{"formula": "bare anatase TiO2(101)", "case": "reaction HfCl3* → HfCl2* + Cl* (further dissociation; following HfCl4 → HfCl3* + Cl*; the grafted Hf is bonded to three O of the surface), 1.16 nm² cell", "xc": "transition-state theory on RPBE//r2SCAN+rVV10", "remark": "not checked against measurements", "log10 of the rate coefficient for crossing the barrier, in s⁻¹, at 100 °C": 9.1, "log10 of the rate coefficient for crossing the barrier, in s⁻¹, at 200 °C": 9.8, "log10 of the rate coefficient for crossing the barrier, in s⁻¹, at 300 °C": 10.2, "log10 of the rate coefficient for crossing the barrier, in s⁻¹, at 400 °C": 10.5}
{"formula": "vitreous Y2O3", "case": "one H2O molecule, at rest in the lowest-energy site of one cell, centered 2.45 Å from the nearest atom of the pristine glass, shortest contact H–O 1.54 Å", "xc": "r2SCAN+rVV10", "remark": "a learned potential made the glass; for the intact gas, which may also react with the glass", "highest harmonic frequency from the guest-only partial Hessian [cm-1]": 2850, "ω_harm of the guest (2nd highest mode, fixed host) [cm-1]": 2420, "3rd highest guest harmonic frequency in the frozen-host approximation [cm-1]": 1590, "4th highest harmonic vibrational wavenumber of the guest in the rigid glass [cm-1]": 1120, "5th highest harmonic vibrational wavenumber of the guest in the rigid glass [cm-1]": 1050, "6th highest harmonic vibrational wavenumber of the guest in the rigid glass [cm-1]": 870}